Computed values

With HSE06, we obtain for CdMn2Te3 in P3m1 (+2% uniaxial strain along [0001]) a largest single-site spin moment (m_max) of 4.433 μ_B.